When AlN (Fm-3m) (-1.2% biaxial strain in the (001) plane) is calculated with MEAM (force field), the strain energy Es is 4.302 meV atom⁻¹ and the mean in-plane stress σ∥ (positive = tensile) is -6.915 GPa. When GaBP2 (P3m1) (+1% uniaxial strain along [1-100]) is calculated with DFT (r2SCAN), the strain energy Es is 0.955 meV atom⁻¹ and the stress along the uniaxial loading direction (positive for tension) is 2.041 GPa. When AlP (aluminum monophosphide) (P42/mnm) ((100) in-plane biaxial strain of +1.5%) is calculated with DFT (r2SCAN), the strain energy Es is 4.138 meV atom⁻¹ and the mean in-plane stress σ∥ (positive = tensile) is 2.105 GPa. When FeSi-type ruthenium monosilicide (+1% axial strain in the [110] direction) is calculated with SOGGA11, the strain energy Es is 0.956 meV atom⁻¹ and the stress along the uniaxial loading direction (positive for tension) is 2.369 GPa. When the Mg-Pt-Pd compound MgPtPd2 (P4/mmm) (+2% biaxial strain parallel to (001), zero out-of-plane strain) is calculated with PET-OMat-S (machine-learned potential), the strain energy Es is 10.73 meV atom⁻¹ and the mean in-plane stress σ∥ (positive = tensile) is 5.200 GPa. When PbSiO3 (lead(II) metasilicate) (Pm-3m) ((001) in-plane biaxial strain of -1.5%) is calculated with PET-OMat-S (machine-learned potential), the strain energy Es is 3.809 meV atom⁻¹ and the mean in-plane stress σ∥ (positive = tensile) is -3.904 GPa. When the gallium aluminum nitride GaAl3N4 (R3m) (+2% biaxial strain parallel to (0001), zero out-of-plane strain) is calculated with CHGNet 0.3.0+D3(BJ) (machine-learned potential), the strain energy Es is 12.98 meV atom⁻¹ and the mean in-plane stress σ∥ (positive = tensile) is 8.739 GPa. When Mg3ZnO4 (P-6m2) (+1% uniaxial strain along [11-20]) is calculated with vdW-DF-cx, the strain energy Es is 0.190 meV atom⁻¹ and the stress along the uniaxial loading direction (positive for tension) is 0.551 GPa. When B4N3P (Cm) ((001) in-plane biaxial strain of -1%) is calculated with DFT (r2SCAN), the strain energy Es is 3.556 meV atom⁻¹ and the mean in-plane stress σ∥ (positive = tensile) is -7.442 GPa. We ran PET-OMAD-S (machine-learned potential) on the rubidium yttrium scandium selenide Rb2YScSe4 (P2/m) (+1.2% axial strain in the [001] direction) and found that its strain energy Es is 0.761 meV atom⁻¹ and its stress along the uniaxial loading direction (positive for tension) is 0.715 GPa. When r-BN (R3m) (+2% uniaxial strain along [11-20], other dimensions held) is calculated with DFT (LDA), the strain energy Es is 9.528 meV atom⁻¹ and the stress along the uniaxial loading direction (positive for tension) is 17.57 GPa. When the cesium barium cadmium selenide Cs2BaCd2Se4 (C2/m) (+1.2% axial strain in the [100] direction) is calculated with DFT-PBEsol, the strain energy Es is 0.617 meV atom⁻¹ and the stress along the uniaxial loading direction (positive for tension) is 0.478 GPa. When the iron manganese boride FeMn3B2 (Fmm2) ((001) in-plane biaxial strain of -1%) is calculated with PET-OMat-S (machine-learned potential), the strain energy Es is 2.130 meV atom⁻¹ and the mean in-plane stress σ∥ (positive = tensile) is -3.886 GPa. When Sr3Al2O6 (tristrontium aluminate) (I4/mmm) ((001) in-plane biaxial strain of +1.6%) is calculated with DFT-PBEsol, the strain energy Es is 5.815 meV atom⁻¹ and the mean in-plane stress σ∥ (positive = tensile) is 4.633 GPa. When In5As2Sb3 (R3m) ((11-20) in-plane biaxial strain of +1.5%) is calculated with BEEF-vdW, the strain energy Es is 3.302 meV atom⁻¹ and the mean in-plane stress σ∥ (positive = tensile) is 1.037 GPa. We ran GFN1-xTB (tight binding) on the copper silicide Cu7Si (Fm-3m) (-1% axial strain in the [110] direction) and found that its strain energy Es is 0.246 meV atom⁻¹ and its stress along the uniaxial loading direction (positive for tension) is -0.663 GPa. When HfSiO4 (I41/amd) (+1.5% biaxial strain in the (001) plane) is calculated with PET-OMat-S+D3(BJ) (machine-learned potential), the strain energy Es is 5.856 meV atom⁻¹ and the mean in-plane stress σ∥ (positive = tensile) is 5.592 GPa. We ran DFT-PBEsol on the barium strontium tin nitride BaSrSn2N4 (I-4) (-1% axial strain in the [110] direction) and found that its strain energy Es is 0.156 meV atom⁻¹ and its stress along the uniaxial loading direction (positive for tension) is -0.286 GPa. When Ta3NbCo4Ge4 (P-43m) (-0.5% uniaxial strain along [110]) is calculated with rVV10, the strain energy Es is 0.299 meV atom⁻¹ and the stress along the uniaxial loading direction (positive for tension) is -1.202 GPa. We ran PET-OMat-S (machine-learned potential) on Cs2Rb2BeAsP (R3m) ((0001) in-plane biaxial strain of +0.75%) and found that its strain energy Es is 0.406 meV atom⁻¹ and its mean in-plane stress σ∥ (positive = tensile) is 0.210 GPa. We ran DFT-PBEsol on anatase TiO2 (I41/amd) (+0.8% uniaxial strain along [001]) and found that its strain energy Es is 0.237 meV atom⁻¹ and its stress along the uniaxial loading direction (positive for tension) is 0.839 GPa. We ran DFT-PBEsol on In3GaSbAs3 (Amm2) ((100) in-plane biaxial strain of +2.4%) and found that its strain energy Es is 10.37 meV atom⁻¹ and its mean in-plane stress σ∥ (positive = tensile) is 2.433 GPa. When Na2PbGeSe4 (Cm) ((010) in-plane biaxial strain of +1.5%) is calculated with SevenNet-l3i5 (machine-learned potential), the strain energy Es is 0.666 meV atom⁻¹ and the mean in-plane stress σ∥ (positive = tensile) is 0.260 GPa. We ran DFT-PBEsol on A-lanthanum(III) oxide (+1.5% axial strain in the [1-100] direction) and found that its strain energy Es is 0.978 meV atom⁻¹ and its stress along the uniaxial loading direction (positive for tension) is 1.309 GPa.